First-principles data

Calculations on AgCuHgGeTe4 (I-4) (temperature: 150) with Boltzmann equation in r2SCAN+rVV10 yield a mean fractional phonon linewidth at T = 150 K from r²SCAN Boltzmann transport calculations of 1.74 %.